Computed values

According to MACE-MPA-0 (machine-learned potential), orthorhombic SnIn3Ag2Cu2Ni4 [Imm2, No. 44] has a S-wave velocity of the polycrystalline material of 1.955 km/s and a θD from the mean sound velocity of 249.6 K.
At the MACE-MPA-0 (machine-learned potential) level, orthorhombic Mo10WTi3Ta2 [Pmmm, No. 47] shows a S-wave velocity of the polycrystalline material of 2.769 km/s and a θD from the mean sound velocity of 366.9 K.
At the PET-OMat-S (machine-learned potential) level, monoclinic IrCo3Ti4Ge4 [Pm, No. 6] shows a S-wave velocity of the polycrystalline material of 2.907 km/s and a θD from the mean sound velocity of 398.9 K.
According to r2SCAN, monoclinic Ni2ZnBa3O6 [C2, No. 5] has a S-wave velocity of the polycrystalline material of 2.453 km/s and a θD from the mean sound velocity of 321.3 K.
According to r2SCAN, hexagonal Ni6VNb [P-6m2, No. 187] has a S-wave velocity of the polycrystalline material of 3.357 km/s and a θD from the mean sound velocity of 495.6 K.
At the PBEsol level, tetragonal Ga2Co3Fe [P4/mmm, No. 123] shows a S-wave velocity of the polycrystalline material of 3.062 km/s and a θD from the mean sound velocity of 454.1 K.
At the MACE-MPA-0 (machine-learned potential) level, K3Mg2ZnAs3O12 [C2] shows a S-wave velocity of the polycrystalline material of 2.555 km/s and a θD from the mean sound velocity of 324.1 K.
At the PET-MAD-S 1.6 (machine-learned potential) level, monoclinic Sn4Ca4Sr3Ba [Pm, No. 6] shows a S-wave velocity of the polycrystalline material of 2.144 km/s and a θD from the mean sound velocity of 214.9 K.
At the r2SCAN level, monoclinic SrBa2STeSe [Pm, No. 6] shows a S-wave velocity of the polycrystalline material of 2.243 km/s and a θD from the mean sound velocity of 224.7 K.
At the PET-OMat-S (machine-learned potential) level, rhombohedral MnPbAgLiCl6 [R3, No. 146] shows a S-wave velocity of the polycrystalline material of 1.553 km/s and a θD from the mean sound velocity of 176.2 K.
At the PBEsol level, monoclinic HfTlSe2Cl [P21/m, No. 11] shows a S-wave velocity of the polycrystalline material of 1.314 km/s and a θD from the mean sound velocity of 144.3 K.
At the PBEsol level, monoclinic AuCaSrP [Cm, No. 8] (remark: doubtful: it relaxed to a cell whose proportions differ from the given one's by over 8%) shows a S-wave velocity of the polycrystalline material of 1.569 km/s and a θD from the mean sound velocity of 172.4 K.
At the SevenNet-l3i5 (machine-learned potential) level, monoclinic Ru6Mn3CrNb2 [C2/m, No. 12] shows a S-wave velocity of the polycrystalline material of 2.472 km/s and a θD from the mean sound velocity of 341.0 K.
At the PBEsol level, cubic Ba4S3O [P-43m, No. 215] shows a S-wave velocity of the polycrystalline material of 1.074 km/s and a θD from the mean sound velocity of 109.3 K.
According to SevenNet-0 (machine-learned potential), Pt2Co5Rh3Ni6 [C2] has a S-wave velocity of the polycrystalline material of 2.416 km/s and a θD from the mean sound velocity of 351.2 K.
According to PBEsol, monoclinic Ti2Bi2O7 [C2/m, No. 12] has a S-wave velocity of the polycrystalline material of 1.890 km/s and a θD from the mean sound velocity of 257.0 K.
At the r2SCAN level, orthorhombic SnMgKCsS4 [I222, No. 23] shows a S-wave velocity of the polycrystalline material of 2.034 km/s and a θD from the mean sound velocity of 222.1 K.
At the SevenNet-l3i5 (machine-learned potential) level, CdZn5Se4TeS [P3] shows a S-wave velocity of the polycrystalline material of 1.952 km/s and a θD from the mean sound velocity of 223.3 K.
According to PBEsol, orthorhombic ordered InSe0.5S0.5 [Pmn21, No. 31] (remark: doubtful: it relaxed to a cell whose proportions differ from the given one's by over 8%) has a S-wave velocity of the polycrystalline material of 1.854 km/s and a θD from the mean sound velocity of 211.3 K.
According to Stillinger-Weber (force field), monoclinic Hg2Cd2SeTe2S [Cm, No. 8] has a S-wave velocity of the polycrystalline material of 1.721 km/s and a θD from the mean sound velocity of 184.6 K.
According to PET-OMAD-S (machine-learned potential), Sn2Cd6TeSSe6 [Amm2] has a S-wave velocity of the polycrystalline material of 2.015 km/s and a θD from the mean sound velocity of 234.4 K.
At the r2SCAN level, cubic ordered KI0.75Cl0.25 [Pm-3m, No. 221] shows a S-wave velocity of the polycrystalline material of 1.587 km/s and a θD from the mean sound velocity of 151.4 K.
According to PBEsol, tetragonal Ni3Pt5Fe2 [P4/mmm, No. 123] has a S-wave velocity of the polycrystalline material of 2.543 km/s and a θD from the mean sound velocity of 359.4 K.
According to PET-OMat-S (machine-learned potential), monoclinic Sc2Al2Na4Te3Se5 [Cm, No. 8] has a S-wave velocity of the polycrystalline material of 2.237 km/s and a θD from the mean sound velocity of 253.0 K.